| Compound | Space group | Case | Theory | Remark | Result |
|---|---|---|---|---|---|
| Fe6GeSb3 | P63/m | - | r2SCAN | - | largest atomic magnetic moment 2.84 μ_B; magnetic polarization J 1.12 T; magnitude of the spin polarisation P at the Fermi energy 37 %; ferromagnetic stabilization energy relative to the lowest competing magnetic order 56 meV per magnetic atom |
| InGa2AlTe4 | P3m1, trigonal | - | r2SCAN+rVV10 | - | E_form -0.4 eV/atom |
| GaAlAs2 | Pna2_1, orthorhombic | - | r2SCAN | - | density ρ 4.48 g cm⁻³; E_hull (compound itself excluded from the hull) 13 meV atom⁻¹; cohesive energy 3.57 eV/atom |
| KNaBaCu4O8 | Amm2, orthorhombic | - | r2SCAN+U | - | bulk modulus 64 GPa |
| SrHfN2 | P4/nmm, tetragonal | - | derived from a search for surface states (r2SCAN) | - | semilocal E_g(surface)/E_g(bulk) 82 % |
| PrNbO4 | C2/c | - | r2SCAN | - | elastic shear modulus 41 GPa; Young modulus 108 GPa |
| LuCoGa(1 0 2) slab | Pnma, orthorhombic | - | r2SCAN | - | surface formation energy 1.6 J/m2 |
| Cu4Mg8Al3GeSe16 | P-42m, tetragonal | - | r2SCANh | - | theoretical E_g 0.8 eV |
| Y2Se3 | R-3m | - | r2SCAN+rVV10 | - | elastic shear modulus 17 GPa; Young modulus 44 GPa |
| K2TlGaTe4 | I-42m, tetragonal | - | r2SCAN+rVV10 | - | density ρ 5.42 g cm⁻³; E_hull (compound itself excluded from the hull) 8 meV atom⁻¹; cohesive energy 2.90 eV/atom |
| CsRbCd2Cl6 | Pmn2_1, orthorhombic | - | HSE06 | - | theoretical E_g 3.4 eV |
| Pd3As | P42/n | (100) surface | RPBE | - | E_ads(H) from RPBE -0.26 eV |
| Cs2C14As3 | P-1, triclinic | - | r2SCAN+rVV10 | - | average volume per atom 20 Å³/atom |
| Nb2Ru3Ge2(01-15) slab | R3m, rhombohedral | - | r2SCAN | may be polar | surface formation energy 2.3 J/m2 |
| Ta4HgC2PS2 | P-6m2 | - | r2SCAN | - | magnetic moment 0.0 Bohr magnetons per atom |
| La3RhC4 | C2/m | (001) surface | r2SCAN | - | surface formation energy 1.0 J/m2 |
| Ti6Rh3Pd4GeAs6 | R3, rhombohedral | - | r2SCAN | - | E_form -0.8 eV/atom |
| OsSbTe(1 0 0) slab | P2_1/c, monoclinic | - | r2SCAN | on (100), next to Os | E_ads(dissociated H2, adjacent fragments, r2SCAN) -0.89 eV |
| SrAuO2 | C2/m | - | HSE06 | - | theoretical minimum direct band gap 2.92 eV; theoretical energy gap including spin-orbit interaction 2.79 eV |
| BiAlSiO5 | P2_1/c, monoclinic | substitutional Be on the Al site | the study of a defect (r2SCAN, against HSE06's band edges, with one trapped carrier's self-interaction removed) | - | formation energy of the defect with the Fermi level at mid-gap, under growth conditions that favour it 1.11 eV |
| Fe2C7O7S2 | Pnma, orthorhombic | - | HSE06 | - | theoretical minimum direct band gap 3.60 eV |
| MnFeSi2 | Fm-3m, cubic | - | r2SCAN | - | largest atomic magnetic moment 0.30 μ_B; magnetic polarization J 0.14 T; magnitude of the spin polarisation P at the Fermi energy 50 %; ferromagnetic stabilization energy relative to the lowest competing magnetic order 4 meV per magnetic atom |
| Cd4(NO3)F7 | C2/m, monoclinic | - | HSE06+D3 | - | theoretical minimum direct band gap 3.37 eV; theoretical energy gap including spin-orbit interaction 3.06 eV; density ρ 5.58 g cm⁻³; E_hull (compound itself excluded from the hull) 37 meV atom⁻¹ |
| BaSnO2 | P2_1/c, monoclinic | - | r2SCAN | - | E_form -2.2 eV/atom |
| Y4O4(O2)F2 | R-3m, rhombohedral | - | HSE06 | - | theoretical minimum direct band gap 5.25 eV |
| KSmTe2 | R-3m, rhombohedral | - | r2SCAN+rVV10 | - | bulk modulus 31 GPa |
| CsYTe2 | R-3m, rhombohedral | - | r2SCAN | - | magnetic moment 0.0 Bohr magnetons per atom |
| yttrium zirconate | Ama2, orthorhombic | - | HSE06 | - | theoretical minimum direct band gap 5.33 eV; density ρ 5.52 g cm⁻³; E_hull (compound itself excluded from the hull) 41 meV atom⁻¹ |
| Cu3Hf2Ta2O12(2 1 0) slab | Pn-3, cubic | - | r2SCAN+U | may be polar | surface formation energy 1.6 J/m2 |
| Sr8Ca7HgO16 | Fmmm, orthorhombic | - | r2SCAN0 | - | magnetic moment 0.0 Bohr magnetons per atom |
| BaHf6Ta2Sb4S24 | P-31m | - | r2SCAN | - | average volume per atom 29 Å³/atom |
| Ti5TaC3 | C2/m | (010) surface | BEEF-vdW, on RPBE's structures | - | energy of adsorption E_ad of hydrogen at the BEEF-vdW level -1.05 eV |